First-principles data

formula	symmetry	case	theory	remark	result
In2O3 (amorphous)	-	O atom (bonded to 4 In; 3.90 Å from the defect) at interstitial H (charge -1; as a hydroxyl; nearest metals In at 2.5 Å, In at 2.6 Å, In at 2.7 Å, In at 2.8 Å and In at 2.9 Å)	r2SCAN	such values missed their lab check; a learned potential made the glass; it may ionize in a larger cell; metals trap two of the electrons, and in HSE06 such forms are almost never as stable as charge +1; includes a lasting rearrangement of the glass	¹⁷O quadrupolar coupling constant C_Q 2.80 MHz; quadrupole asymmetry parameter η 0.33
interstitial O in amorphous In-Ga-Zn-O with an In:Ga:Zn atomic ratio of 10:1:1	-	at a site where it rests at charge 0 as a peroxide ion, with O bonded to In at 2.12 Å, Ga at 2.15 Å, and O bonded to In at 2.17 Å, In at 2.18 Å	HSE06 (relaxed in HSE06)	a learned potential made the glass; not checked against measurements, and a related check on crystals missed; one site in one model; includes a lasting rearrangement of the glass; a lower form of another sort isn't counted	Ec − ε(-/2-) 1.08 eV; ε(-/2-) − Ev 1.04 eV
silicon vacancy close to the interface between a SiO2 overlayer and 4H-SiC(1-100)	-	3.8 Å into the 4H-SiC from interface 2, at a site bonded to 4 C	HSE06	one site in one model; one charge is only metastable; this method missed its lab check	thermodynamic transition level ε(-3/-4) relative to the 4H-SiC valence band maximum 3.33 eV; -3/-4 ionization level below the CBM of 4H-SiC -0.20 eV; (-3/-4) charge transition level above the a-SiO2 VBM 5.82 eV; Ec − E(-3/-4), amorphous SiO2 1.65 eV
unsupported (101) nanosheet comprising 10 cationic layers of orthorhombic Pca21-HfO2	-	polar axis c, bare	r²SCAN+rVV10	not checked against measurements; it may have no barrier to the lower form; only metastable	interlayer spacing between cation layers 1 and 2 (numbered from the positively polarized surface) 1.359 angstrom; interlayer spacing between cation layers 2 and 3 (numbered from the positively polarized surface) 2.025 angstrom
an O vacancy with added 2 F near the interface of Si4O5N2 on Si(001)	-	0.6 Å into the amorphous Si4O5N2 from interface 1	r2SCAN	one site in one model; its depth differs with its charge; not checked against measurements	defect passivation energy with chemical potentials set by F2 molecules (Fermi energy at Si midgap, negative if exothermic) -9.92 eV; passivation reaction energy (negative if exothermic) from 2 HF, releasing H2 (Fermi level at mid-gap of Si) -4.29 eV
underdense amorphous InGaZnO4 of density 4.75 g/cm³	-	O atom (neighbours In at 2.09 Å (which has 5 O), In at 2.12 Å (5 O), In at 2.15 Å (4 O); 2.46 Å from the defect) at an O vacancy (charge 0; the missing O was bonded to 3 In; nearest metals In at 1.7 Å, In at 1.9 Å, In at 2.0 Å, Zn at 3.1 Å and Zn at 3.4 Å), 1 eV broadening, energy scale calibrated to ZnO's measured peak	r²SCAN with a full core hole	such values missed their lab check; a learned potential made the glass	onset energy of the oxygen K-edge NEXAFS spectrum at the 0.25 Mb level 530.36 eV; intensity-weighted mean energy of the O K-edge absorption (528–548 eV) 538.17 eV; O K-edge XANES peak energy (peak 1 of 4) 531.6 eV; energy position of oxygen K-edge XANES peak 2 of 4 534.5 eV; energy position of peak 3 of 4 in the O K-edge absorption spectrum 539.1 eV; energy position of peak 4 of 4 in the O K-edge X-ray absorption near-edge structure 541.3 eV
Si (silicon)	#227	ordered N-for-Si substitution (1 per 16 Si sites), neutral Si15N cell of symmetry R3m, in shear on (111) along [11-2], other stresses relaxed	r2SCAN	not checked against measurements; the structure may change to another form before the highest stress; the cell distorts with no load, and only one orientation of that was followed; earlier instabilities weren't tested	engineering shear strain γm corresponding to the stress maximum 34.1 %; solute-induced relative change in the ideal shear strength (ISS) of the host -38.0 %
Q³ α-cristobalite SiO2(101) surface (4.9 SiOH nm⁻²)	-	band of the O-H stretch of weakly hydrogen-bonded OH bonded to Hf and Si (one mode per cell) at the reacting site after the step O-Hf(OMe)3* + H2S → O-Hf(OMe)2(SH)* + MeOH (earlier: Hf(OMe)4 monomer binds at O-H and loses OMe as MeOH), 1.6 nm² cell	r²SCAN+rVV10	such values missed their lab check in r2SCAN+rVV10; the product may have lower forms; rough for a hydrogen-bonded group	anharmonic vibrational frequency in the Morse approximation 3419 cm-1
S vacancy near the a-HfO2/monolayer-MoS2 interface	-	1.5 Å into the monolayer MoS2 from interface 1, at a site bonded to 3 Mo	HSE06+D3(BJ)	one site in one model; a nearby site is lower; a lower state of another sort isn't counted; a broken-symmetry spin state; this method missed its lab check	vertical charge transition level (0 → -1, at the charge-0 geometry) above the valence band edge of monolayer MoS2 1.67 eV; reorganization energy in the final charge state, q = 0 → -1 0.23 eV; vertical charge transition level (-1 → 0, at the charge--1 geometry) above the valence band edge of monolayer MoS2 1.22 eV; reorganization energy in the final charge state, q = -1 → 0 0.21 eV; 1D configuration coordinate offset ΔQ, charge states 0/-1 1.5 amu^½ Å
coherent epitaxial film of Al0.25Ga0.75N on the (0001) surface of GaN	-	Ga atom (bonded to 3 N at 1.95 to 2.00 Å; 1.9 Å from the defect's centre; 6.3 Å into the GaN from the interface at the Ga face (0001) of GaN) at an N vacancy (charge 0; spin moment 1 μB; 6.2 Å into the GaN from the interface at the N face (000-1) of GaN) in a stack	r²SCAN ΔSCF on HSE06 geometries	atoms' shifts narrowly missed their lab check; one small model of the interface; the alloy is an ordered stand-in; the mean of any spin-split line; includes a move of the unpaired electrons, which photoemission may not show	shift in the gallium 2p core-electron binding energy from its mean inside the pristine GaN -0.26 eV
[Cu(C3H5O3)(H2O)2](aq)	-	distorted T-shaped, singlet, ligand bound by 1 carboxyl O, protonated at alcohol O; ligand, in any protonation state: L-lactate	ωB97M-V/SMD//B3LYP-D4 with no outer waters	-	IAO net charge q(Cu) 0.73 e; intrinsic atomic orbital charge on the L-lactate ligand -0.78 e; average H2O ligand charge (IAO) 0.02 e; intrinsic atomic orbital (IAO) charge of the most positive hydrogen 0.442 e
amorphous mixed oxide of indium, gallium and zinc in the atomic proportions 5:1:6	-	Ga atom (bonded to 4 O; 1.68 Å from the defect) at an O vacancy (charge 0; the missing O was bonded to 2 In and 1 Ga; nearest metals In at 1.6 Å, Ga at 1.7 Å, In at 2.4 Å, Zn at 3.3 Å and In at 3.6 Å)	r2SCAN	such values missed their lab check; a learned potential made the glass; it may ionize in a larger cell	nuclear quadrupole coupling constant C_Q of ⁷¹Ga 10.8 MHz; quadrupole asymmetry parameter η 0.76
zinc-blende BP	F-43m	Sr on B's site	r2SCAN	-	number of unpaired spins in charge state +1 0.0; number of unpaired spins in charge state 0 1; number of unpaired spins in charge state -1 0.0; Sr local moment for q = 0 (PAW sphere) 0.02 μB
hydroxylated α-Al2O3(0001) surface with 15.3 bridging OH groups per nm²	-	Cl atom (in Cl2Si; bonded to Si; accepting an H bond from O; Cl-Si 2.23 Å) of the adsorbed product of the step O-H* + O-SiCl3* → (O)2SiCl2* + HCl (earlier: SiCl4 binds at O-H and loses Cl as HCl), coverage 0.73 per nm²	PBEsol ΔSCF on r²SCAN+rVV10 geometries	not checked against measurements; the product may have lower forms	Cl 2p3/2 core-level shift (CLS) from the line of Cl bound to Si in gas-phase SiCl4 -4.00 eV
rocksalt SrO with 2 Sr replaced by Ba in a supercell of 16 formula units	-	one quasi-random cell, stress-free, space group Fmmm, pseudocubic axes a ≤ b ≤ c, single domain at 0 K and fixed strain	PBEsol	not checked against measurements	secant permittivity along c between ±1 MV/cm 24.2; polarization change ΔP along c under an applied field of 1 MV/cm 2.05 μC/cm²; stored energy density ∫E dP from 0 to 1 MV/cm along c 1.02 J/cm³
rutile (titanium dioxide)	-	Mo(Ti), charge 0, spin 1, about C2h symmetry, nucleus: Ti with 6 O at 1.93 to 1.98 Å, 3.58 Å from the atom with the most spin, mean of 2 alike	PBEsol on HSE06 geometries	hardly checked against measurements for such a metal	A_iso(⁴⁷Ti) -1.15 MHz; dipolar hyperfine constant T for ⁴⁷Ti (A∥ = a_iso + 2T) -0.39 MHz